First-principles data

Formula  System  Functional  Remark  (1-/1+) level's depth below the conduction band minimum [eV]
N on O's site in amorphous InGaZnO4 (cooled at 3 K/ps)  at an O site originally bonded to Ga at 1.84 Å, Ga at 1.86 Å, In at 2.20 Å  HSE06 (relaxed in HSE06)  a learned potential made the glass; not checked against measurements, and a related check on crystals missed; the RPA puts such levels lower in energy; one site in one model; includes a lasting rearrangement of the glass  1.27